First-principles data

compound & symmetry & method & remark & result \\
\hline
GaIn$_{3}$As$_{2}$BiSb & Cm & GGA-PBEsol & - & heat of formation -0.09 eV/atom \\
AgPtCu$_{4}$ & F-43m & PET-OMAD-S (machine-learned potential) & - & polycrystalline longitudinal elastic wave velocity v$_{l}$ 4.498 km s⁻¹; transverse sound velocity v$_{t}$ of the polycrystalline aggregate 2.173 km s⁻¹; θ$_{D}$ from the mean sound velocity 311.4 K \\
Hg$_{3}$CdSeTe$_{3}$ & Pmm2 & r²SCAN & - & calculated density 7.198 g/cm^3; mean distance to the closest neighbouring atom 2.764 Å; length of lattice vector a 4.588 Å; lattice parameter b 9.173 Å; lattice constant c 6.446 Å; average of the 4 shortest interatomic distances from the Cd site 2.826 Å \\
Mn$_{2}$C & Pnnm & HISS & doubtful & DOS within ~0.2 eV of E$_{F}$ 0.252 states/eV per atom; spin polarization P close to the Fermi level -29.46 %; largest single-site spin moment (m$_{max}$) 3.297 Bohr magnetons \\